CrNiCsF6 (Imma) / HSE06 / phonon mean free path at which the normalized cumulative κ_L reaches 0.5 (BTE with HSE06, T = 300 K): 2.0 nm / fraction of the scattering of heat-carrying phonons arising from four-phonon (4ph) processes in an HSE06 Boltzmann transport calculation at 300 K: 21.1 %